First-principles data

Crystal	Symmetry	Case	Functional	Remark	Result
alpha-quartz SiO2	P3_221	As_Si-P_Si pair, charge -1, spin 1/2, about C1 symmetry, nucleus: O with 1 Si at 1.58 Å and 1 As at 2.07 Å, 2.07 Å from the atom with the most spin	DD-PBE0 on HSE06 geometries	this charge is never the stable one	a_iso(¹⁷O) -2.20 MHz; ¹⁷O anisotropic hfi parameter (A∥ − a)/2 -9.35 MHz; spin density integrated over the atom's Voronoi cell 0.052 electrons
monoclinic HfO2	-	point defect B_i, charge -2, spin 1/2, about C1 symmetry, nucleus: O with 3 Hf at 2.02 to 2.13 Å, 2.68 Å from the atom with the most spin	hybrid DFT (HSE06)	this charge is never the stable one	a_iso(¹⁷O) -13.2 MHz; ¹⁷O anisotropic hfi parameter (A∥ − a)/2 -4.57 MHz; ¹⁷O quadrupole coupling constant 1.01 MHz; η_EFG 0.87; spin density integrated over the atom's Voronoi cell 0.033 electrons; atomic s spin population ρs (PAW sphere) 0.002 electrons